First-principles data

Zr2Co2Pd (space group Immm, No. 71); EAM (force field); ω_max(Γ) of the simulation cell 302.4 cm-1
4H-GeC (space group P63mc); HSE06; average volume per atom 11.8 A^3/atom